{"formula": "Zr2S3Te", "sg": "Pmn2_1", "case": "-3% (010) biaxial strain", "xc": "rev-vdW-DF2", "remark": "doubtful", "density of electronic states g(E) within roughly 0.4 eV on either side of the Fermi level [states/eV per atom]": 0.415}
{"formula": "Nb3MoO8 (niobium molybdenum oxide)", "sg": "C222", "case": "[001] axis strained uniaxially by -0.75%", "xc": "DFT (PBE)", "density of electronic states g(E) within roughly 0.4 eV on either side of the Fermi level [states/eV per atom]": 0.172}
{"formula": "AuCu3Sn4 intermetallic", "sg": "C2", "case": "-0.5% (001) biaxial strain", "xc": "PBE+D3(BJ)", "density of electronic states g(E) within roughly 0.4 eV on either side of the Fermi level [states/eV per atom]": 0.333}
{"formula": "Ti4CoAl7 intermetallic", "sg": "Imm2", "case": "-1.5% (001) biaxial strain", "xc": "DFT (PBE)", "density of electronic states g(E) within roughly 0.4 eV on either side of the Fermi level [states/eV per atom]": 0.599, "strain energy [meV atom⁻¹]": 5.020, "half-trace of the in-plane stress tensor (compression negative) [GPa]": -3.675}
{"formula": "Al3InN2As2", "sg": "P3m1", "case": "P3m1 ordered phase, 28% dissimilar pairs", "xc": "revPBE+D3(BJ)", "density of electronic states g(E) within roughly 0.4 eV on either side of the Fermi level [states/eV per atom]": 0.137}
{"formula": "Sn6C5Ge", "sg": "P3m1", "xc": "revPBE", "density of electronic states g(E) within roughly 0.4 eV on either side of the Fermi level [states/eV per atom]": 0.177}
{"formula": "Sn7Si5 (tin silicide)", "sg": "P3m1", "case": "-3% (0001) biaxial strain, out-of-plane dimension fixed", "xc": "DFT (PBE)", "density of electronic states g(E) within roughly 0.4 eV on either side of the Fermi level [states/eV per atom]": 0.157, "half-trace of the in-plane stress tensor (compression negative) [GPa]": -3.824}
{"formula": "CrFe2B3 (chromium iron boride)", "sg": "Amm2", "xc": "WC", "density of electronic states g(E) within roughly 0.4 eV on either side of the Fermi level [states/eV per atom]": 0.636, "spin polarisation near the Fermi level [%]": -17.12, "largest atomic spin magnetic moment [μB]": 1.726}